compound, symmetry, method, remark, result
orthorhombic Ta3B4, Immm, rev-vdW-DF2, -, d_min(B-B) 1.798 Å; shortest B-Ta interatomic distance 2.367 Å; d_min(Ta-Ta) 2.908 Å
the (10-14)[1-210] symmetric tilt grain boundary in AlB2-type TiB2, -, r2SCAN, -, smallest distance between two B atoms 1.72 Å; d_min(B-Ti) 2.22 Å; smallest distance between two Ti atoms 2.69 Å
rhombohedral B13N2, R-3m, rev-vdW-DF2, has imaginary modes, d_min(B-B) 1.715 Å; shortest B-N interatomic distance 1.428 Å; d_min(N-N) 2.857 Å
orthorhombic Rh2B, Pnma, rev-vdW-DF2, -, d_min(B-B) 3.336 Å; shortest B-Rh interatomic distance 2.088 Å; d_min(Rh-Rh) 2.636 Å